{"compound": "rutile O₂Sn", "system": "point defect Al_{Sn}, charge 0, spin 1/2, about C2v symmetry, nucleus: Sn with 6 O at 2.03 to 2.21 Å, 2.21 Å from the atom with the most spin, mean of 2 alike", "method": "DFT-HSE06", "remark": "the isotropic part lacks core polarization", "isotropic component of the tin-119 hyperfine tensor [MHz]": 112, "axial component b of the tin-119 hyperfine tensor (A∥ = A_iso + 2b) [MHz]": 6.43}